First-principles data

DFT-LDA gives Sn4C3Ge (space group R3m) (+2.4% biaxial strain in the (0001) plane) (remark: doubtful) a strain energy Es of 12.04 meV per atom.
r2SCAN meta-GGA predicts that Cu₃Sn (space group P6₃/mmc, #194) (+1.5% uniaxial strain along [1-100]) has a calculated band gap Eg of 0.00 eV. When unstrained Cu3Sn (phase not stated) is measured, the band gap is 0 eV (a metal, no gap).
SCAN predicts that Ca₂HfO₄ (space group Pbam, #55) has an electron effective mass of 0.66 m0.
DFT-LDA gives CsBa2PCl2 (space group P-6m2) a cell volume per atom of 34.1 A^3/atom.
PBE+D3(BJ) predicts that WVS₃Se (space group P3m1, #156) (+3% uniaxial strain along [11-20]) has a D(E) averaged from about 0.2 eV below to about 0.2 eV above EF of 0.244 states/eV per atom, a spin polarization P close to the Fermi level of -36.95 %, a maximum site-projected spin moment of 0.670 Bohr magnetons, a strain energy Es of 8.774 meV per atom and a uniaxial stress (tension positive) of 5.134 GPa.
PET-OMat-S (machine-learned potential) predicts that MgCu₃O₄ (space group P3m1, #156) has a lowest zone-center optical phonon frequency (negative if imaginary) of 54.40 cm-1.
DFT-LDA gives Sr2HfGeO6 (space group Fm-3m) a calculated min. direct gap of 4.780 eV.
revPBE gives ordered Pd₂Ge₀.₅Si₀.₅ (space group P6̄m2, #187) (at 6 GPa) a D(E) averaged from about 0.2 eV below to about 0.2 eV above EF of 0.437 states/eV per atom.
WC predicts that Ag₂CuAl₂ (space group I4/mmm, #139) has a D(E) averaged from about 0.2 eV below to about 0.2 eV above EF of 0.198 states/eV per atom.
MACE-MPA-0 (machine-learned potential) gives GaSe (gallium monoselenide) (space group I4/mcm, #140) (+1.2% uniaxial strain along [110]) a strain energy Es of 0.522 meV per atom and a uniaxial stress (tension positive) of 0.571 GPa.
DFT (PBEsol) gives Li₂SrTaNbO₇ (space group I4mm, #107) (-1% uniaxial strain along [001]) an average strain perpendicular to the loading direction of 0.147 %.
DFT (PBEsol) gives InAuS₃ (space group C2/c, #15) (-2.4% biaxial strain in the (100) plane) a calculated min. direct gap of 0.590 eV.